formula & symmetry & case & measured & method & remark & minimum direct band gap Eg (G0W0 on r2SCAN) [eV] & lowest direct bandgap relative to the fundamental bandgap (one-shot GW from r2SCAN) [eV] \\
\hline
S₃SnTi & Pnma & start: r²SCAN & - & G0W0@r2SCAN & - & 0.98 & 0.03 \\
ordered LiAlSe₀.₅S₁.₅ & Pc & start: r²SCAN & - & G0W0@r2SCAN & - & 5.95 & 0.03 \\
Cs₂F₆Zr & P3̄m1 & - & - & G0W0@r2SCAN & - & 11.51 & 0.00 \\
Sc3RhO6 & R-3 & start: r²SCAN & - & G0W0@r2SCAN & - & 3.82 & 0.00 \\
In₂MgP₄Si & Pmn2₁ & start: r²SCAN & - & G0W0@r2SCAN & - & 2.59 & 0.00 \\
BrDyS & Pmmn & - & - & G0W0@r2SCAN & 4f levels left out & 4.64 & 0.00 \\
AuI₄Li & P2₁/c & start: r²SCAN & - & G0W0@r2SCAN & - & 1.56 & 0.19 \\
ClLuO & R3̄m & - & - & G0W0@r2SCAN & - & 7.17 & 0.19 \\
SnGeS2 & Pmc21 & - & - & G0W0@r2SCAN & - & 2.12 & 0.48 \\
Be2(SO4)F2 & C2 & start: r²SCAN & - & G0W0@r2SCAN & - & 11.32 & 0.04 \\
AuScO2 & P63/mmc & start: r²SCAN & - & G0W0@r2SCAN & - & 3.36 & 0.00 \\
defect chalcopyrite Al₂CdS₄ & - & - & band gap = 4.2 eV (tetragonal, approximate) & G0W0@r2SCAN & - & 4.72 & 0.05 \\
AuP₂ScSe₆ & P3̄1c & start: r²SCAN & - & G0W0@r2SCAN & - & 2.15 & 0.04 \\
HfZrSe2S2 & P3m1 & - & - & G0W0@r2SCAN & - & 2.32 & 0.68 \\
Cs2AlH2(BH4) & Cmcm & start: r²SCAN & - & G0W0@r2SCAN & - & 2.02 & 0.00 \\
AlRbS₄Si & I4̄ & - & - & G0W0@r2SCAN & - & 5.88 & 0.00 \\